First-principles data

glassy InGaZnO₄, In atom (neighbours O at 2.04, 2.06, 2.06 and 2.09 Å; nearest metal In at 2.97 Å; 2.52 Å from the defect) at an O vacancy (charge +2; the missing O was bonded to 2 In and 1 Ga; nearest metals Ga at 2.1 Å, In at 2.5 Å, In at 2.5 Å, Ga at 2.6 Å and Ga at 3.3 Å) | HSE06 ΔSCF on r²SCAN geometries (remark: not checked against measurements; a learned potential made the glass; without the cell's charged background, about 0.2 eV higher per unit of positive charge) | core-level In 3d binding-energy shift (relative to its element's mean in the defect-free film) 0.36 eV